Computed values

compound, symmetry, measured, method, result
Ge3N4, P31c, density = 5.25 g/cm³ (α), r2SCAN, mass density 5.24 g cm⁻³; energy relative to competing phases -155 meV per atom; cohesive energy E_c 4.56 eV/atom
NaMg(HCO2)3, P213, -, r2SCAN, mass density 1.66 g cm⁻³; energy relative to competing phases 111 meV per atom; cohesive energy E_c 4.97 eV/atom
Pd2BaAs2, C2/m, -, r²SCAN+rVV10, mass density 7.90 g cm⁻³; energy relative to competing phases 25 meV per atom; cohesive energy E_c 4.29 eV/atom; electronic DOS g(E_F) 0.45 per eV per atom
ScNaO2, Fd-3m, -, r²SCAN+rVV10, mass density 3.65 g cm⁻³; energy relative to competing phases 12 meV per atom; cohesive energy E_c 5.91 eV/atom
Be3Rh, P63/mmc, -, r2SCAN, mass density 5.78 g cm⁻³; energy relative to competing phases 32 meV per atom; cohesive energy E_c 4.67 eV/atom; electronic DOS g(E_F) 0.27 per eV per atom
Hf3N4, C2/m, "Hf3N4 (cubic (c-Hf3N4), I-43d): density = 13.06 g/cm³", r2SCAN, mass density 10.69 g cm⁻³; energy relative to competing phases -86 meV per atom; cohesive energy E_c 7.34 eV/atom
LiCa3SnSb, Pmc21, -, r2SCAN, mass density 3.55 g cm⁻³; energy relative to competing phases 45 meV per atom; cohesive energy E_c 3.17 eV/atom
SD-Li2PO2N, -, -, r²SCAN+rVV10, mass density 2.67 g cm⁻³; energy relative to competing phases -6 meV per atom; cohesive energy E_c 4.97 eV/atom
SrMgIn8, P4/m, -, r2SCAN, mass density 6.42 g cm⁻³; energy relative to competing phases 67 meV per atom; cohesive energy E_c 2.44 eV/atom; electronic DOS g(E_F) 0.45 per eV per atom
CuMn2Sr2As3, P63/mmc, -, r2SCAN, mass density 5.21 g cm⁻³; energy relative to competing phases 1 meV per atom; cohesive energy E_c 3.75 eV/atom
Ba(N3)2, C2/m, Ba(N3)2 (P21/m): density = 3.22 g/cm³, r2SCAN, mass density 3.01 g cm⁻³; energy relative to competing phases 82 meV per atom; cohesive energy E_c 4.61 eV/atom
HTeO2F, P212121, -, r²SCAN+D4, mass density 4.61 g cm⁻³
TaNiPt2, I4/mmm, -, r²SCAN+rVV10, mass density 18.24 g cm⁻³; energy relative to competing phases -59 meV per atom; cohesive energy E_c 7.06 eV/atom; electronic DOS g(E_F) 0.39 per eV per atom
RbIF2, C2/m, -, LDA, mass density 4.44 g cm⁻³
LiCl, P42/mnm, "LiCl (Fm-3m): density = 2.07 g/cm³ (theoretical density), cohesive energy = 682 kJ/mol (heats of formation)", r2SCAN, mass density 1.65 g cm⁻³; energy relative to competing phases 13 meV per atom; cohesive energy E_c 3.50 eV/atom
AlTlS2, Pnma, -, r²SCAN+rVV10, mass density 4.97 g cm⁻³; cohesive energy E_c 4.06 eV/atom